Calculated properties

crystal & space group & case & functional & nearest-neighbour distance d$_{NN}$ of Au (neighbour: S), charge +1 [Å] \\
\hline
wurtzite CdS & P63mc & interstitial Au & DD-RSH-CAM & 2.29 \\